Calculated properties

DFT-PBE run on Hf1 O8 Ti2 W1 [Cmm2], Sc incorporated on the Ti sublattice (ScTi) (site 2 of 2), 1 out of 4 finished: lattice parameter along the a axis = 6.688 Å, cell parameter along the b axis = 6.778 Å, c = 6.177 Å, ⟨d⟩ from the doped site to its 6 NNs = 2.122 Å, change in average atomic volume = 1.609 %
DFT-PBEsol run on titanium dioxide [P3_221] finished: lattice parameter along the a axis = 5.712 Å, c = 6.273 Å, volumetric mass density = 2.245 g cm⁻³, mean distance to the closest neighbouring atom = 1.808 Å, minimum atomic pair distance r_min = 1.808 Å; vs observed: TiO2 (rutile, P42/mnm): density = 4.26 g/cm³ (specific gravity)
DFT-PBEsol run on S1 Sb2 Se1 Te1 [P2_1/m] finished: lattice parameter along the a axis = 7.002 Å, cell parameter along the b axis = 4.052 Å, c = 10.16 Å, volumetric mass density = 5.741 g cm⁻³, mean distance to the closest neighbouring atom = 2.752 Å, angle β between the conventional lattice vectors a and c = 104.7 deg
DFT-PBEsol run on In3AsSb2 [P3m1], Pb substituting for In (next to 3 As and 1 Sb), 8.33% Pb finished: lattice parameter along the a axis = 4.549 Å, c = 11.05 Å, ⟨d⟩ from the doped site to its 4 NNs = 2.867 Å, change in average atomic volume = 1.547 %
DFT-PBE run on Co2 Ni1 Si6 [P-3m1] finished: lattice parameter along the a axis = 3.806 Å, c = 9.282 Å
DFT-PBE run on As3 Li4 P1 Zn4 [P-43m], Ga incorporated on the Zn sublattice (GaZn), 12.5% Ga doping finished: lattice parameter along the a axis = 5.954 Å, ⟨d⟩ from the doped site to its 4 NNs = 2.596 Å, change in average atomic volume = 1.972 %
r²SCAN+D3(BJ) run on WMo2SnTe8 [Pm], Sb substituting for Te (site 8 of 8), 1 in 16 finished: lattice parameter along the a axis = 6.383 Å, cell parameter along the b axis = 3.555 Å, c = 13.98 Å, ⟨d⟩ from the doped site to its 3 NNs = 2.789 Å, change in average atomic volume = -1.425 %
DFT-PBE run on zinc hexafluorostannate [Pm], Hf incorporated on the Sn sublattice (HfSn), 1 out of 4 finished: lattice parameter along the a axis = 4.204 Å, cell parameter along the b axis = 5.704 Å, c = 5.060 Å, ⟨d⟩ from the doped site to its 6 NNs = 2.034 Å, change in average atomic volume = 0.359 %